Task: estimate the r2SCAN result for a calcium atom occupying a lanthanum lattice site (12-fold site) in BiCu₂La₅ (I4/mcm) (1 out of 20) (remark: doubtful: the cells may differ in a second way, such as a distortion that only some of them made, so their differences needn't come from the stated change).
Answer: density of states N(E) averaged over approximately E_F ± 0.4 eV 1.035 states/eV per atom

Q: What does LDA give for a silver atom occupying a copper lattice site in BaCuSn (P6̄m2) (1 out of 8)?
A: The density of states N(E) averaged over approximately E_F ± 0.4 eV is 0.744 states/eV per atom.

Task: estimate the r2SCAN result for Cu₂Sc₂Zn (P4/mbm).
Answer: density of states N(E) averaged over approximately E_F ± 0.4 eV 0.776 states/eV per atom

Task: estimate the r2SCAN+rVV10 result for a neutral H interstitial in La6Sn2Te3S (P-1) (36-atom cell).
Answer: density of states N(E) averaged over approximately E_F ± 0.4 eV 0.368 states/eV per atom

Q: What does PBEsol give for a hafnium atom occupying a zirconium lattice site (13-fold site) in Fe₂Si₄Zr₃ (C2/m) (1 out of 9)?
A: The density of states N(E) averaged over approximately E_F ± 0.4 eV is 0.561 states/eV per atom.

Task: estimate the r2SCAN result for Ge₇Nb₁₀ (P3̄1m).
Answer: density of states N(E) averaged over approximately E_F ± 0.4 eV 0.496 states/eV per atom

Task: estimate the N12 result for Cu₂FeS₄Sn (P4̄2m).
Answer: density of states N(E) averaged over approximately E_F ± 0.4 eV 0.402 states/eV per atom, DOS spin polarization near E_F -45.84 % and maximum local spin moment 3.057 μ_B

Q: What does PBEsol give for a neutral zinc monovacancy in La₅Pd₅Zn₂ (C2/m) (supercell of 36 atoms)?
A: The density of states N(E) averaged over approximately E_F ± 0.4 eV is 0.685 states/eV per atom.

Task: estimate the r2SCAN+SOC result for Ag₃Pt (Pm3̄m) (remark: doubtful).
Answer: density of states N(E) averaged over approximately E_F ± 0.4 eV 0.291 states/eV per atom

Task: estimate the mBEEF result for a neutral iridium monovacancy (site 1 of 2) in Ir₃MoTi₄ (I4/mmm) (supercell of 32 atoms).
Answer: density of states N(E) averaged over approximately E_F ± 0.4 eV 0.536 states/eV per atom

Task: estimate the SG4 result for AgCu₄Ti₃ (Pmm2).
Answer: density of states N(E) averaged over approximately E_F ± 0.4 eV 0.823 states/eV per atom

Task: estimate the HSE06 result for In substituting for Zn (8-fold site) in Ru9Zn7Sb8 (Fm-3m) (1 in 7).
Answer: density of states N(E) averaged over approximately E_F ± 0.4 eV 0.275 states/eV per atom